DFT results

A surface Ta atom (bonded to 5 N, and to N of the adsorbate; 0.5 Å below the adsorbate-free surface's top heavy atom; one of 2 alike) beside intact adsorbed NH2 on clean, distorted cubic TaN(100) surface (coverage 0.65 per nm²) was studied in PBEsol ΔSCF on r2SCAN+rVV10 geometries (remark: its lab check passed, but had no case like this; the thin slab distorts; the surface is metastable, as it has a lower form; the slab is probably too thin, so it may be 0.4 eV off), where its core-level Ta 4f7/2 binding-energy shift (relative to the substrate's own line) equals -0.29 eV.